Simulation summary

Within r²SCAN+rVV10+SOC, tetragonal BaRhIrGa2 (I-4m2) is found to have a formation energy from the elements of -0.62 eV atom⁻¹.
Within SCAN, trigonal Mg6Ir2Cu (P-3m1) is found to have a formation energy from the elements of -0.33 eV atom⁻¹.
Within r²SCAN, rhombohedral Ru2CoAl4 (R-3m) is found to have a formation energy from the elements of -0.49 eV atom⁻¹.
Zr2MgAl (Pmmm) was studied in r²SCAN, where its formation energy from the elements equals -0.22 eV atom⁻¹.
orthorhombic BaCdSn (Imm2) was studied in PET-OMat-S (machine-learned potential), where its formation energy from the elements equals -0.53 eV atom⁻¹.
Within PBEsol, cubic TiAg2Al (Fm-3m) is found to have a formation energy from the elements of -0.13 eV atom⁻¹.
Within MACE-MPA-0 (machine-learned potential), rhombohedral In5As4Sb (R3m) is found to have a formation energy from the elements of -0.21 eV atom⁻¹.
tetragonal AgMn2GaSe4 (I-42m) was studied in r²SCAN (remark: not the ground state), where its formation energy from the elements equals -0.73 eV atom⁻¹.
orthorhombic Ti2TaMo3 (Cmmm) was studied in RPA@r²SCAN, where its formation energy from the elements equals -0.04 eV atom⁻¹.
Within OFR2, Y2Au2S3O (Pm) (remark: doubtful: it includes the strain energy of another functional's geometry) is found to have a formation energy from the elements of -1.56 eV atom⁻¹.
Within r²SCAN, hexagonal Ti2PtLiIn2 (P-6m2) is found to have a formation energy from the elements of -0.39 eV atom⁻¹.
Within LDA, tetragonal AgCd2AlTe4 (I-42m) (remark: doubtful: it includes the strain energy of another functional's geometry) is found to have a formation energy from the elements of -0.29 eV atom⁻¹.
La2LuSnN (P4/mmm) was studied in HSE06 (remark: doubtful: it includes the strain energy of another functional's geometry), where its formation energy from the elements equals -1.04 eV atom⁻¹.
Mg5S4Se (I4/mmm) was studied in PET-OMAD-S (machine-learned potential), where its formation energy from the elements equals -1.44 eV atom⁻¹.
orthorhombic TaNb3Rh4In2 (Amm2) was studied in optPBE-vdW, where its formation energy from the elements equals -0.35 eV atom⁻¹.
Within r²SCAN+D3(BJ), Hf2SnSTe4Se (P1) (remark: doubtful: it relaxed to a cell whose proportions differ from the given one's by over 8%) is found to have a formation energy from the elements of -0.85 eV atom⁻¹.
Within LDA, tetragonal Sn4PbTe5 (I4) (remark: doubtful: it includes the strain energy of another functional's geometry) is found to have a formation energy from the elements of -0.29 eV atom⁻¹.
Within r²SCAN, tetragonal Tl4SbPBi2 (I-4) is found to have a formation energy from the elements of 0.16 eV atom⁻¹.
monoclinic Mg4TaPN6 (Cm) was studied in r²SCAN, where its formation energy from the elements equals -1.16 eV atom⁻¹.
Within r²SCAN+SOC, tetragonal TaVMoRu (P4mm) is found to have a formation energy from the elements of -0.32 eV atom⁻¹.
Within PBEsol, Sc2Sn (P63/mmc) is found to have a formation energy from the elements of -0.63 eV atom⁻¹.
Within PBEsol+SOC, tetragonal ScPd5Si (P4/mmm) (remark: doubtful: it includes the strain energy of another functional's geometry) is found to have a formation energy from the elements of -0.84 eV atom⁻¹.
Within LDA, tetragonal Ag2AuTlTiSe4 (P-42m) (remark: doubtful: it includes the strain energy of another functional's geometry) is found to have a formation energy from the elements of -0.35 eV atom⁻¹.
cubic NbSi (P213) was studied in WC (remark: doubtful: it includes the strain energy of another functional's geometry), where its formation energy from the elements equals -0.52 eV atom⁻¹.
Within r²SCAN, monoclinic Pd2SiGe2 (Cm) is found to have a formation energy from the elements of -0.17 eV atom⁻¹.
MgCd2HgSSe3 (Pm) was studied in HSE06, where its formation energy from the elements equals -0.81 eV atom⁻¹.
Within r²SCAN, triclinic Sn4RuP4 (P1) is found to have a formation energy from the elements of -0.19 eV atom⁻¹.
Within r²SCAN+D4, orthorhombic I3F (Cmc21) is found to have a formation energy from the elements of -0.68 eV atom⁻¹.
LaSc3N4 (P4/mmm) was studied in PET-OMAD-S (machine-learned potential), where its formation energy from the elements equals -1.62 eV atom⁻¹.
orthorhombic Sc4BS3 (Cmmm) was studied in HSE06, where its formation energy from the elements equals -1.76 eV atom⁻¹.
Within LAK, InSi5 (P4/mmm) is found to have a formation energy from the elements of 0.74 eV atom⁻¹.
Within optB88-vdW, orthorhombic RuSi (Pnma) (remark: doubtful: it includes the strain energy of another functional's geometry) is found to have a formation energy from the elements of -0.45 eV atom⁻¹. In the lab, RuSi (phase not stated) shows a formation enthalpy of -0.43581 eV/atom.